DFT results

a single Ru adatom on one layer of pseudomorphic Rh on Cu(111) / transition-state theory on RPBE (remark: not checked against measurements; functionals disagree on its spin; the added element's arrangement is assumed; the prefactor is assumed, and may be tenfold off) / hopping rate per path in the easiest direction at 25 °C 2.9e+09 s⁻¹ / hopping rate per path in the easiest direction at 100 °C 1.7e+10 s⁻¹ / hopping rate per path in the easiest direction at 250 °C 1.4e+11 s⁻¹ / hopping rate per path in the easiest direction at 400 °C 4.7e+11 s⁻¹